Simulation summary

With rev-vdW-DF2//r²SCAN+rVV10, we obtain for Mo(CO)6 adsorbed on α-cristobalite SiO2(101) with 4.9 F per nm² (adsorbed without dissociation, 0.61/nm²) (remark: not checked against measurements) an energy of adsorption, negative when adsorption is favorable of -0.39 eV.
Calculations on Ni(dmap)2 adsorbed on Al/Ni-terminated NiAl(110) precovered with 12.2 Al per nm² (1.64 nm² cell, dmap: 1-dimethylamino-2-propoxide) with optB88-vdW//rev-vdW-DF2 (remark: the same calculation in rev-vdW-DF2 missed its lab check on clean surfaces) yield an E<sub>ad</sub> (negative = bound) of -2.57 eV and an adsorption energy relative to that on the clean surface (positive = destabilized) of -0.23 eV.
With ωB97M-V//r²SCAN+rVV10, we obtain for ZrCp(NMe2)3 adsorbed on fluorinated bixbyite Y2O3(111), with 3.1 bridging F per nm² (coverage 0.52 per nm², intact) (remark: not checked against measurements) an energy of adsorption, negative when adsorption is favorable of -2.26 eV.
Calculations on Cl2 adsorbed on bare hexagonal La2O3(0001) (coverage 0.83 per nm², intact) with RPBE-D3//r²SCAN+rVV10 (remark: not checked against measurements; partly dissociated, with a bond stretched by over 18%) yield an energy of adsorption, negative when adsorption is favorable of -0.74 eV.
Calculations on Ir(CH<sub>2</sub>CHCH<sub>2</sub>)(CO)<sub>3</sub> on the (111) surface of iridium precovered with 5.6 NH species per nm² (periodic surface cell of 1.61 square nanometres) with RPBE//rev-vdW-DF2 (remark: the same calculation in rev-vdW-DF2 missed its lab check on clean surfaces; a bond is so stretched that an adsorbate may be little more than its pieces; a ligand is bound by another atom than usual; the layer rearranges into a higher form than its reference, and a lower one may exist; an adsorbed state may be short-lived; the layer has a lower arrangement that the search missed; the search may have missed a lower arrangement of the layer) yield an E<sub>ad</sub> (negative = bound) of -0.46 eV.
With RPBE//rev-vdW-DF2, we obtain for SiH4 adsorbed on Mo(110) precovered with 1.7 acac per nm² (1.75 nm² cell, acac: acetylacetonate) (remark: the same calculation in rev-vdW-DF2 missed its lab check on clean surfaces; the layer rearranges into a higher form than its reference, and a lower one may exist; an adsorbed state may be short-lived; it may split as it lands; the search may have missed a lower arrangement of the layer) an E<sub>ad</sub> (negative = bound) of -1.51 eV.
With r²SCAN+rVV10, we obtain for O<sub>3</sub> on clean Au(111) (not dissociated, surface concentration 0.86E14 cm-2) (remark: this method missed its lab check; the real surface's reconstruction is left out) an energy of adsorption, negative when adsorption is favorable of -1.37 eV.
Calculations on CoCp(CO)2 adsorbed on bare NiSi(010), in the setting Pnma, whose b is the shortest axis (not dissociated, surface concentration 0.89E14 cm-2) with r²SCAN+rVV10 (remark: not checked against measurements; partly dissociated, with a bond stretched by over 18%; the thin slab distorts; the surface is metastable, as it has a lower form) yield an energy of adsorption, negative when adsorption is favorable of -3.53 eV.